First-principles data

We ran hybrid DFT (HSE06) on tetragonal CaNi2In2(100) [I4/mmm] (6.5 Å thick film) (remark: doubtful: it includes the strain energy of another functional's geometry) and found that its surface energy per unit area is 0.91 J/m^2. When orthorhombic Hf2NiC(110) [Cmcm] (13.1 Å thick film) is calculated with MACE-MPA-0 (machine-learned potential), the surface energy per unit area is 2.27 J/m^2. When tetragonal SrMgIn3(100) [I-4m2] (9.3 Å thick film) is calculated with DFT (r2SCAN), the surface energy per unit area is 0.74 J/m^2. We ran hybrid DFT (HSE06) on tetragonal TaNbC2(001) [I4_1/amd] (6.7 Å thick film) (remark: doubtful: it includes the strain energy of another functional's geometry) and found that its surface energy per unit area is 1.66 J/m^2. We ran PET-OMat-S (machine-learned potential) on rhombohedral SrCa8Pd6(0001) [R-3] (12.0 Å thick film) and found that its surface energy per unit area is 0.38 J/m^2. When monoclinic Au3Sn4(100) [C2/m] (3.8 Å thick film) is calculated with hybrid DFT (HSE06) (remark: doubtful: it includes the strain energy of another functional's geometry), the surface energy per unit area is 0.72 J/m^2. When hexagonal Y3RhIn2Al3(10-10) [P-62m] (12.3 Å thick film) is calculated with PET-MAD-S 1.6 (machine-learned potential), the surface energy per unit area is 1.25 J/m^2. When tetragonal TiW2(001) [I4/mmm] (14.2 Å thick film) is calculated with PET-OMAD-S (machine-learned potential), the surface energy per unit area is 4.45 J/m^2.